First-principles data

Ge grown at 650 °C and doped with Ga to 10^19.95 cm⁻³ by HSE (25% exact exchange in Si, 33% in Ge) defect energies with mass action (remark: an upper limit) => decimal logarithm of the compensation charge density in cm⁻³ 12
WS2, doped with 10^17.4 cm⁻³ Nb, grown at 650 °C with anion share 0.3 by VASP (PBEsol with hybrid band edges) (remark: an upper limit) => decimal logarithm of the compensation charge density in cm⁻³ 12
GaAs, doped with 10^17.4 cm⁻³ Be, grown at 600 °C with anion share 0.5 by HSE (33% exact exchange) defect energies with PBEsol corrections in mass action (remark: an upper limit) => decimal logarithm of the compensation charge density in cm⁻³ 12
Cu2O (dopant: Be, doping density: 10^18.5/cm³, growth: 900 °C at anion share 1) by VASP (PBEsol with hybrid band edges) => decimal logarithm of the compensation charge density in cm⁻³ 19.35
MoS2, doped with 10^20.7 cm⁻³ Nb, grown at 800 °C with anion share 0.7 by VASP (PBEsol) (remark: an upper limit) => decimal logarithm of the compensation charge density in cm⁻³ 12
B-doped diamond (C) grown at 1700 °C with a dopant concentration of 10^19.3 cm⁻³ by our DFT code (r2SCAN) (remark: an upper limit) => decimal logarithm of the compensation charge density in cm⁻³ 12
crystal of SnS with sodium doping of 10^18.15 per cm³, thermally annealed at 275 °C following 325 °C growth at anion share 1 under hydrogen at 10^−2.5 bar by VASP (PBEsol with hybrid band edges) (remark: hydrogen from H2 or its compound with the anion, whichever gives it the lower chemical potential; an upper limit) => decimal logarithm of the compensation charge density in cm⁻³ 12
crystal of ZnTe with arsenic doping of 10^18.2 per cm³, thermally annealed at 250 °C following 500 °C growth at anion share 0.51 under hydrogen at 10^−1 bar by HSE (33% exact exchange) defect energies in mass action (remark: an upper limit) => decimal logarithm of the compensation charge density in cm⁻³ 12
4H polytype of SiC containing 10^17.9 Al dopant atoms/cm³ after growth at 1200 °C with anion share 1 by our DFT code (r2SCAN) (remark: an upper limit) => decimal logarithm of the compensation charge density in cm⁻³ 12
WSe2 (dopant: Nb, doping density: 10^20.7/cm³, growth: 1100 °C at anion share 0.6) by VASP (PBEsol with hybrid band edges) (remark: an upper limit) => decimal logarithm of the compensation charge density in cm⁻³ 12